DFT results

- NbP<sub>6</sub>Ta<sub>4</sub>W (No. 44): r²SCAN+D3(BJ) density of states within about 0.4 eV of the Fermi energy 0.223 states/eV per atom
- Cd<sub>2</sub>Hg<sub>8</sub>S<sub>5</sub>Se<sub>5</sub> (No. 8), Al-on-Hg substitution (Al<sub>Hg</sub>) (site 8 of 8), substitution level 1/16: r2SCAN lattice parameter a 30.35 Å, cell parameter along the b axis 4.277 Å, unit cell dimension c 8.555 Å, average bond length at the dopant site (4 nearest neighbors) 2.359 Å, ΔV<sub>atom</sub>/V<sub>atom</sub> -0.493 %